* surface reaction CH3C(C)C(CH3)O* + O* ⟶ CH3C(C)C(CH2)O* + OH* on the Ru(0001) slab: rev-vdW-DF2 (remark: this method missed its lab check; the barrier may be too low, as DFT didn't follow the whole path) activation barrier with respect to the separately adsorbed reactants 1.25 eV
* the reaction N2H4* + I* → NH2NH* + HI* on Mo(110): r²SCAN+rVV10//rev-vdW-DF2 (remark: the same calculation in rev-vdW-DF2 missed its lab check) activation barrier with respect to the separately adsorbed reactants 2.23 eV